Computed values

1. trimethylsilylated amorphous SiO2 (2.1 OSi(CH3)3 nm⁻², 2.1 OH nm⁻²), etch step (*O)3Si(OH) + HCl(g) → (*O)3SiCl + H2O(g) (HCl replacing OH), surface Si with pre-reaction bonds to O of 1.60, 1.61, 1.62 and 1.65 Å, of which the 1.62 Å one breaks, lateral cell area 1.45 nm²: r²SCAN+rVV10 (remark: one patch of a glass that a learned potential made; one site of one small amorphous model) ZPE correction to the activation energy from the adsorbed state 0.09 eV, change in zero-point energy from the separated reactants to the transition state 0.14 eV, zero-point energy correction to the adsorption energy prior to reaction 0.05 eV, ZPE(separated products) − ZPE(separated reactants) 0.04 eV
2. amorphous mixed oxide of indium, gallium and zinc in the atomic proportions 2:1:2, Ga atom (bonded to 4 O at 1.82 to 1.88 Å) (the lower in coupling of 2 such), sample 5, generated by quenching, no defect introduced: r²SCAN with semicore states (remark: such values missed their lab check; a learned potential made the glass) ⁷¹Ga quadrupolar coupling constant C_Q 17.3 MHz
3. alpha-Al2O3 in R-3c, Ga on Al's site next to Mg on Al's site, charge +2, spin 3/2, about C1 symmetry, nucleus: Mg with 6 O at 1.89 to 2.22 Å, part of the defect, 3.25 Å from the atom with the most spin: PBEsol on HSE06 geometries (remark: the isotropic part lacks core polarization) ²⁵Mg isotropic hyperfine coupling constant -0.12 MHz, axial component b of the ²⁵Mg hyperfine tensor (A∥ = A_iso + 2b) -0.06 MHz
4. bare Si(111), with adatoms and rest atoms (2×2), surface Si atom (bonded to 3 Si, and to C of the adsorbate; 1.0 Å below the adsorbate-free surface's top heavy atom) beside intact adsorbed acetylacetone (enol), coverage 0.65 per nm²: r²SCAN ΔSCF on r²SCAN+rVV10 geometries (remark: the real surface's full reconstruction is left out; at best metastable, as a reacted form is lower) Si 2p3/2 BE (vs. E_vac of the adsorbate-free surface, one-point calibration to experiment) 104.16 eV, Si 2p3/2 BE shift from the substrate signal 0.09 eV, initial-state contribution to the Si 2p3/2 core-level shift relative to the substrate peak -0.05 eV, final-state component of the Si 2p3/2 CLS (referenced to the substrate line) 0.14 eV
5. polar orthorhombic HfO2 with Ce substituting for 12.5% of the cations, Hf28Ce4O64 SQS (one configuration), (111) film strained biaxially by -2%, collective polarization reversal, anions crossing the cation planes, Pbcm-mediated: r2SCAN meta-GGA (remark: not checked against measurements) activation barrier for ferroelectric switching 164.0 meV per formula unit, energy of the switched state relative to the initial state, with the dopant sites unchanged 7.2 meV per formula unit, switched charge density along c divided by two (Ps) 71.2 μC cm⁻²
6. CH3CH* dissociation to CH2CH* + H* on the HfN(100) surface exposing both Hf and N: r²SCAN+rVV10//rev-vdW-DF2 (remark: the same calculation in rev-vdW-DF2 missed its lab check) ETS − EIS, with the adsorbed reactant as initial state 0.58 eV
7. hafnia, struck Hf lattice atom, P2₁/c baddeleyite, a < b < c, β = 99°, CN = 7 (O), 192-atom box at 0 K, primary knock-on aimed ~3° off [001], 31° from any bond direction, straight-line track 1.1 Å from the O atom lying 1.8 Å ahead, E_PKA = 39.1 eV, single trajectory: HSE06 on r²SCAN geometries (remark: not checked against measurements) excess potential energy ΔE_pot over the pristine lattice at the trajectory's highest-energy snapshot 27.92 eV
8. amorphous InGaZnO4 (a-InGaZnO4), O atom (bonded to 2 In and 1 Ga; 3.75 Å from the defect) at an O vacancy holding one H (charge -1; as H on metal; the missing O was bonded to 3 In; nearest metals In at 1.7 Å, In at 1.8 Å, In at 2.2 Å, Zn at 3.1 Å and In at 3.2 Å): HSE06 on r²SCAN geometries (remark: such values missed their lab check; a learned potential made the glass; it may ionize in a larger cell; metals trap two of the electrons, and in HSE06 such forms are almost never as stable as charge +1) ¹⁷O quadrupole coupling constant (C_Q) 6.04 MHz
9. ordered Hf0.5Zr0.5O2 in #7, Cr incorporated on the Hf sublattice, polar orthorhombic phase, Hf and Zr in alternate (001) planes, charge +1, spin 1/2, about C1 symmetry, nucleus: Cr with 6 O at 1.61 to 2.13 Å, part of the defect and with the most spin: HSE06 hybrid DFT (remark: transition-metal guests' couplings missed their lab check; may be spin-contaminated; the orbital term is left out, and may be large) A_iso(⁵³Cr) 27.6 MHz, b(⁵³Cr) (hyperfine convention A∥ = a_iso + 2b) 27.2 MHz
10. iridium in #225, cleavage along a (111) plane doped with Cr at Ir sites, Cr coverage 3.91 atoms nm⁻² or 1 per 4 primitive 1×1 cells, no net cell charge, cleavage through a 2.22 Å interlayer gap: RPBE on rescaled r²SCAN geometries (remark: not checked against measurements) change in rigid work of separation per Cr atom relative to the pure crystal 0.45 eV, critical stress σc for rigid cleavage, estimated at the r²SCAN peak-stress opening 37.7 GPa, relative change in peak traction compared with the pure crystal, estimated at the r2SCAN peak opening 1.2 %
11. bare Pd(111), ordered monolayer of the phosphonic acid C4H11O3P (R-PO(OH)2 → RPO3H* + ½ H2, R = butyl), 5.09 molecules per nm², 1 per cell: rev-vdW-DF2 (remark: not checked against measurements; r2SCAN+rVV10's magnetism here may be an artefact) monolayer formation energy per molecule from the uncoated substrate and the vapor (negative values favorable) -1.11 eV, reaction energy per unit area relative to the uncoated surface and gas-phase molecules (negative = favorable) -5.6 eV/nm², work function Φ of the uncoated substrate 5.57 eV
12. 10-cation-layer free-standing (001) slab of α-PbO2-structured SnO2 (Pbcn), indexed with a = 4.7 Å, b = 5.7 Å, c = 5.2 Å, no adsorbates: r²SCAN+rVV10 (remark: not checked against measurements) interlayer spacing between cation layers 1 and 2 (numbered from the surface, averaged over both faces) 2.626 Å, interlayer spacing between cation layers 2 and 3 (numbered from the surface, averaged over both faces) 2.658 Å, interlayer spacing between cation layers 3 and 4 (numbered from the surface, averaged over both faces) 2.609 Å, interlayer spacing between cation layers 4 and 5 (numbered from the surface, averaged over both faces) 2.621 Å, interlayer spacing between cation layers 5 and 6 (numbered from the surface, averaged over both faces) 2.617 Å
13. BaF2(111) slab, top Ba atom (originally bonded to 7 F) carrying 2 NH3, 1.48 nm² supercell: r²SCAN+rVV10 Bader charge of the Ba atom 1.71 e, total Bader charge of the ligands 0.02 e, outward shift of the Ba atom 0.05 Å, shortest Ba–surface bond length 2.64 Å, remaining back-bond count of the Ba atom to the surface 7
14. substitutional scandium impurity on a host site 3.9 Å below the stepped (10-15) face of ruthenium: rev-vdW-DF2 signed vertical distance of Sc above the clean slab's top atoms -3.82 Å, Sc displacement from the ideal lattice site 0.07 Å, nearest-neighbor Sc–Ru distance 2.67 Å, Bader effective charge of Sc 1.36 e, maximum host-atom displacement Δr_max 0.14 Å
15. uncoated ZrN(100) substrate, ordered monolayer of the thiol C6H6S (R-SH → RS* + ½ H2, R = phenyl), areal density 3.18 nm⁻², 1-molecule supercell: optB88-vdW on rev-vdW-DF2 geometries (remark: not checked against measurements) monolayer formation energy per molecule from the uncoated substrate and the vapor (negative values favorable) -2.60 eV
16. gaseous Si(SiH3)Cl2, name: dichloro(silyl)silicon: G0W0@ωB97X-D3(BJ)//ωB97X-D3(BJ) (remark: not checked against measurements) negative of the energy of occupied level 7 relative to vacuum, counted from the highest, degenerate levels grouped 13.1 eV, negative of the energy of occupied level 8 relative to vacuum, counted from the highest, degenerate levels grouped 13.2 eV, negative of the energy of occupied level 9 relative to vacuum, counted from the highest, degenerate levels grouped 13.4 eV, negative of the energy of occupied level 10 relative to vacuum, counted from the highest, degenerate levels grouped 14.3 eV, negative of the energy of occupied level 11 relative to vacuum, counted from the highest, degenerate levels grouped 16.5 eV, negative of the energy of occupied level 12 relative to vacuum, counted from the highest, degenerate levels grouped 16.9 eV
17. amorphous Ga2O3 (a-Ga2O3), O atom (bonded to 3 Ga at 1.84 to 2.01 Å), sample 6, generated by quenching, no defect introduced: r²SCAN with semicore states (remark: such values missed their lab check; a learned potential made the glass) ¹⁷O quadrupole coupling constant (C_Q) 6.10 MHz
18. non-crystalline In-Ga oxide of metal composition In:Ga = 2:1, O atom (of a hydroxyl; neighbours Ga at 1.91 Å (which has 5 O), Ga at 2.08 Å (5 O), In at 2.52 Å (6 O); H at 0.978 Å; 0.98 Å from the defect) at interstitial H (charge +1; as a hydroxyl; nearest metals Ga at 2.4 Å, In at 2.4 Å, Ga at 2.6 Å, Ga at 2.6 Å and In at 2.8 Å), 1 eV smearing, energy calibration from the experimental ZnO peak position: r²SCAN with a full core hole (remark: such values missed their lab check; a learned potential made the glass; includes a lasting rearrangement of the glass) O K-edge onset energy (σ = 0.25 Mb) 534.05 eV, E_centroid (O K-edge XAS, 528–548 eV) 539.46 eV, photon energy of the 1st of 2 absorption maxima at the oxygen K edge 536.5 eV, position of the 2nd of 2 oxygen K-edge absorption peaks 539.4 eV
19. aqueous-phase reaction Si(CH2CH2CF3)(OH)2-OSiH3 + H3PO4 breaking the Si-O bond (cluster model of a low-k film or silane monolayer), 3 extra explicit H2O, [etchant] = 1 M, associative pathway: LC-ωPBE-D3(BJ)/SMD//B3LYP-D4 (remark: this method missed its lab check; the change with temperature is unreliable; a lower path may exist) log₁₀(k_TST/s⁻¹) per bond (80 °C, [etchant] = 1 M) -0.3, log₁₀(k_TST/s⁻¹) per bond (160 °C, [etchant] = 1 M) 0.1
20. non-crystalline In-Ga oxide of metal composition In:Ga = 1:5, H atom (neighbours Ga at 1.52 Å (which has 3 O); nearest O at 2.16 and 2.41 Å) at interstitial H (charge -1; as H on metal; nearest metals Ga at 1.5 Å, Ga at 2.2 Å, Ga at 2.6 Å, Ga at 3.2 Å and Ga at 3.3 Å): r2SCAN meta-GGA (remark: such values missed their lab check, which had only other elements; a learned potential made the glass; usually not the lowest form at this charge) ²H quadrupole coupling constant C_Q 0.080 MHz, ηQ 0.26
21. MeOH adsorbed on fluorinated anatase TiO2(001), with 4.7 terminal F per nm², adsorbed as the whole molecule, 0.78 per square nanometre: ωB97M-V//r²SCAN+rVV10 (remark: not checked against measurements; the real surface's reconstruction is left out) adsorption energy, defined as E(adsorbate/surface) − E(surface) − E(free adsorbate) -1.22 eV
22. gas-phase protolysis NbH3Cp2 + HCl → NbH2Cp2Cl + H2: ωB97M-V//ωB97X-D3(BJ) (remark: this method missed its lab check on transition metals' reaction enthalpies) ΔHr(T = 298 K) -65.7 kJ mol⁻¹, molar Gibbs energy change on reaction at 100 °C and a pressure of 1 bar -57.9 kJ mol⁻¹, molar Gibbs energy change on reaction at 200 °C and a pressure of 1 bar -56.0 kJ mol⁻¹, molar Gibbs energy change on reaction at 300 °C and a pressure of 1 bar -54.2 kJ mol⁻¹, molar Gibbs energy change on reaction at 400 °C and a pressure of 1 bar -52.6 kJ mol⁻¹
23. diffusion of the pair of substitutional Sb and a vacancy on Si sites along the (011) twin boundary in MnP-type NiSi: r2SCAN meta-GGA (remark: not checked against measurements) migration barrier Em, [100] direction 1.56 eV, migration barrier Em, [01-1] direction 1.56 eV, excess migration barrier over bulk for the easiest direction 0.08 eV, migration barrier in the easiest direction minus the bulk's, plus the segregation energy -0.19 eV
24. trinickel silicide in #221, Co incorporated on the Ni sublattice, rich limits from the elemental reference phases or the onset of spontaneous vacancy formation, neglecting secondary compound phases: optB86b-vdW on r²SCAN geometries (remark: not checked against measurements) heat of solution of bulk cobalt at the Ni-rich limit 0.35 eV, heat of solution of bulk cobalt at the Si-rich limit -0.26 eV
25. layer of adsorbed C5H5 on the Si/Ti-terminated Ti5Si3(0001) slab, supercell area of 1.44 nm²: r²SCAN+rVV10//rev-vdW-DF2 (remark: not checked against measurements; the surface itself rearranges; a forced packing, past saturation; run without spin, with rev-vdW-DF2's change with spin added) ΔEf per adsorbate at 4.9 nm^-2 vs. CH4(g) and H2(g), mean 6.11 eV
26. ion-pair production in the gas phase (e + AsH2(NiPr2) → AsH(NiPr2)⁺ + H⁻ + e): r²SCAN-D4//ωB97X-D3(BJ) (remark: not checked against measurements) Eth (thermochemical, 0 K) 8.43 eV
27. gas-phase ligand-exchange reaction MoF5 + AlH(CH3)2 → MoHF4 + Al(CH3)2F: PBE0-D3(BJ)//ωB97X-D3(BJ) (remark: not checked against measurements) ΔHr(T = 298 K) -103.0 kJ mol⁻¹
28. w-indium nitride, Ag at an interstitial site: r²SCAN with HSE06 band edges + a hydrogenic model with r²SCAN's band mass (remark: an unsure finite-size correction; a lower state may be missing; less sure for a partly filled d or f shell; this method missed its lab check) (+/0) donor level above the valence band 0.67 eV, (+/0) donor level below the conduction band 0.01 eV
29. bare β-Si3N4(0001), C atom (bonded to 2 C and F) of intact adsorbed hexafluorobutadiene, coverage 0.67 per nm²: r²SCAN on r²SCAN+rVV10 geometries (remark: the surface is metastable, as it has a lower form; at best metastable, as a reacted form is lower; less sure, as electrons probably drifted into a level that the hole pulls down) C Bader charge (core-hole state, incl. hole charge) -0.66 e, screening electrons gained by the adsorbate with the core hole (Bader count, which overstates charge transfer) 0.51
30. Si-Ge bond breaking by NH2O⁻(aq) in SiGe modeled as a Si(GeH3)3-GeH3 cluster, 3 extra explicit H2O, [etchant] = 1 M, associative pathway: ωB97M-V/C-PCM//B3LYP-D4 (remark: this method missed its lab check; no saddle was found, so a constrained structure stands in for it) Gibbs energy at 25 °C of the second transition state, where the silicon–germanium bond breaks, referenced to infinitely separated reactants 33.8 kJ mol⁻¹
31. monoclinic zirconium dioxide in #14, Ir incorporated on the Zr sublattice, net magnetization 1 μB (q = -4), 0 μB (q = -5): DD-r²SCAN (remark: it has rearranged away from the named sites; one charge is never the lowest (negative U); such values missed their lab check) relaxation energy in charge state -4, from the equilibrium geometry of charge state -5 1.07 eV, Huang–Rhys S of the final charge state -4 after a vertical transition at the geometry of charge state -5 36, effective phonon energy at charge -4, -4/-5 configuration coordinate 24 meV, relaxation energy in charge state -5, from the equilibrium geometry of charge state -4 1.03 eV, Huang–Rhys S of the final charge state -5 after a vertical transition at the geometry of charge state -4 35, effective phonon energy at charge -5, -4/-5 configuration coordinate 24 meV
32. gaseous YH(tBu), name: (tert-butyl)hydridoyttrium: ωB97M-V//ωB97X-D3(BJ) (remark: not checked against measurements) adiabatic IP 5.35 eV